Simulation summary

Compound; Method; Remark; Density ρ of the insulating film [g/cm³]; High-frequency dielectric constant of the insulator
a-Al₀.₆Ti₀.₄O₁.₂₄N₀.₃₁/GaN insulator-semiconductor interface; DFT-r2SCAN; a learned potential made the glass; 3.210; 4.078
a-Dy₀.₉Al₀.₁O₀.₉₁N₀.₃₉/GaN insulator-semiconductor interface; DFT-r2SCAN; a learned potential made the glass; 7.952; 4.582
a-Al₀.₇Zr₀.₃O₁.₆₅/GaN insulator-semiconductor interface; DFT-r2SCAN; a learned potential made the glass; 3.708; 3.218
a-Hf₀.₇B₀.₃O₁.₅₉N₀.₁₈/4H-SiC insulator-semiconductor interface; DFT-r2SCAN; a learned potential made the glass; 7.428; 3.824
a-GaLaO₃/4H-SiC insulator-semiconductor interface; DFT-r2SCAN; a learned potential made the glass; 5.607; 3.736
a-Zr₀.₇Nb₀.₃O₁.₃₁N₀.₅₆/4H-SiC insulator-semiconductor interface; DFT-r2SCAN; a learned potential made the glass; 5.331; 5.913
amorphous La0.9Ca0.1O1.45 on Si; DFT-r2SCAN; "a learned potential made the glass; this method failed its lab check"; 5.599; 4.005
a-Ta₀.₆P₀.₄O₂.₅/GaN insulator-semiconductor interface; DFT-r2SCAN; a learned potential made the glass; 4.728; 3.020
a-Si₀.₇Mg₀.₃O₁.₇/MoS₂ monolayer insulator-semiconductor interface; DFT-r2SCAN; "a learned potential made the glass; this method failed its lab check"; 2.365; 2.247
a-Al₂Zr₂O₇/GaN insulator-semiconductor interface; DFT-r2SCAN; a learned potential made the glass; 4.207; 3.596
a-Ca₀.₆Si₀.₄O₁.₄/Si insulator-semiconductor interface; DFT-r2SCAN; "a learned potential made the glass; this method failed its lab check"; 2.735; 2.666
amorphous Ta0.8Zr0.2O2.4 on Si; DFT-r2SCAN; "a learned potential made the glass; this method failed its lab check"; 6.543; 3.998